Computed values

crystal & symmetry & case & theory & result & experiment \\
\hline
GeSi$_{3}$ & R3m & at 1.5 GPa & Tersoff (force field) & minimum optical phonon frequency ω$_{min}$ at the Γ point (imaginary modes negative) 144.0 cm-1 & - \\
SnGe11 & P3m1 & - & PET-MAD-S 1.6 (machine-learned potential) & minimum optical phonon frequency ω$_{min}$ at the Γ point (imaginary modes negative) 33.11 cm-1 & - \\
HfSSe & P2/m & +0.5% uniaxial strain along [001] & PBE+D3(BJ) & minimum optical phonon frequency ω$_{min}$ at the Γ point (imaginary modes negative) 57.66 cm-1 & - \\
Ag-Au-In compound AgAu$_{2}$In & F$\bar{4}$3m & - & PET-MAD-S 1.6 (machine-learned potential) & minimum optical phonon frequency ω$_{min}$ at the Γ point (imaginary modes negative) 77.57 cm-1 & - \\
CdCaSSe & Pmm2 & - & revPBE & minimum optical phonon frequency ω$_{min}$ at the Γ point (imaginary modes negative) 48.87 cm-1 & - \\
Hf$_{2}$S$_{3}$Se & P3m1 & - & rVV10 & minimum optical phonon frequency ω$_{min}$ at the Γ point (imaginary modes negative) 22.37 cm-1 & - \\
Sr$_{2}$NF & R$\bar{3}$m & - & DFT (PBE) & minimum optical phonon frequency ω$_{min}$ at the Γ point (imaginary modes negative) 102.3 cm-1; mean electronic dielectric constant ε$_{∞}$ 4.657; n$_{∞}$ (orientational average) 2.158 & - \\
tungsten telluride WTe$_{2}$ & - & two-dimensional structure & PET-MAD-S 1.6 (machine-learned potential) & minimum optical phonon frequency ω$_{min}$ at the Γ point (imaginary modes negative) 110.0 cm-1 & - \\
Sr2ZrTiO6 & I4/m & - & DFT (PBE) & minimum optical phonon frequency ω$_{min}$ at the Γ point (imaginary modes negative) -30.58 cm-1 & - \\
strontium niobium carbide SrNb$_{2}$C$_{2}$ & P2/m & - & SevenNet-l3i5 (machine-learned potential) & minimum optical phonon frequency ω$_{min}$ at the Γ point (imaginary modes negative) 72.87 cm-1 & - \\
SnSiGe$_{2}$ & P$\bar{4}$m2 & +1.2% uniaxial strain along [001] & DFT (PBE) & minimum optical phonon frequency ω$_{min}$ at the Γ point (imaginary modes negative) 48.96 cm-1 & - \\
zirconium niobium fluoride ZrNbF$_{6}$ & Fm$\bar{3}$m & - & SevenNet-0 (machine-learned potential) & minimum optical phonon frequency ω$_{min}$ at the Γ point (imaginary modes negative) -36.65 cm-1 & - \\
Bi$_{3}$Te$_{2}$S & P$\bar{3}$m1 & -2.4% biaxial strain in the (0001) plane & PET-MAD-S 1.6+D3(BJ) (machine-learned potential) & minimum optical phonon frequency ω$_{min}$ at the Γ point (imaginary modes negative) 14.30 cm-1 & - \\
Al2RuFeO6 & R3 & - & MACE-MPA-0 (machine-learned potential) & minimum optical phonon frequency ω$_{min}$ at the Γ point (imaginary modes negative) 155.3 cm-1 & - \\
Bi$_{2}$Te$_{2}$Se & R$\bar{3}$m & -1.5% biaxial strain in the (0001) plane & PBE+D3(BJ) & minimum optical phonon frequency ω$_{min}$ at the Γ point (imaginary modes negative) 42.12 cm-1 & - \\
gallium aluminum arsenide GaAl$_{4}$As$_{5}$ & Imm2 & +0.5% uniaxial strain along [001] & DFT-LDA & minimum optical phonon frequency ω$_{min}$ at the Γ point (imaginary modes negative) 67.24 cm-1; mean electronic dielectric constant ε$_{∞}$ 10.20; n$_{∞}$ (orientational average) 3.194 & - \\
alpha-cristobalite-like CO$_{2}$ & P4$_{1}$2$_{1}$2 & -2.4% biaxial strain in the (001) plane & DFT (PBEsol) & minimum optical phonon frequency ω$_{min}$ at the Γ point (imaginary modes negative) 177.1 cm-1; mean electronic dielectric constant ε$_{∞}$ 3.330; n$_{∞}$ (orientational average) 1.825; refractive index difference n$_{e}$ − n$_{o}$ 0.031 & unstrained CO2 (cubic): refractive index = 1.4 (at 589 nm, solid CO2) \\
rubidium silver iodide RbAgI$_{2}$ & P$\bar{3}$m1 & at 1 GPa & r2SCAN meta-GGA & minimum optical phonon frequency ω$_{min}$ at the Γ point (imaginary modes negative) 48.76 cm-1 & - \\
MnP-type NiSi & - & +1.2% uniaxial strain along [001] & r2SCAN meta-GGA & minimum optical phonon frequency ω$_{min}$ at the Γ point (imaginary modes negative) 158.5 cm-1 & - \\
wurtzite InN & P6$_{3}$mc & +0.75% biaxial strain in the (0001) plane & GFN1-xTB (tight binding) & minimum optical phonon frequency ω$_{min}$ at the Γ point (imaginary modes negative) 67.60 cm-1 & - \\
SiO2 & Pna21 & -0.8% uniaxial strain along [001] & DFT (PBEsol) & minimum optical phonon frequency ω$_{min}$ at the Γ point (imaginary modes negative) 99.91 cm-1 & - \\
perovskite NiKF$_{3}$ & - & +1.6% biaxial strain in the (001) plane & CHGNet 0.3.0+D3(BJ) (machine-learned potential) & minimum optical phonon frequency ω$_{min}$ at the Γ point (imaginary modes negative) 96.49 cm-1 & - \\
nickel arsenide NiAs$_{2}$ & Fm$\bar{3}$m & +1.5% uniaxial strain along [110], other dimensions held & MACE-MPA-0 (machine-learned potential) & minimum optical phonon frequency ω$_{min}$ at the Γ point (imaginary modes negative) 122.9 cm-1 & - \\
hcp Pt & P6$_{3}$/mmc & - & PET-OMat-S (machine-learned potential) & minimum optical phonon frequency ω$_{min}$ at the Γ point (imaginary modes negative) 36.14 cm-1 & - \\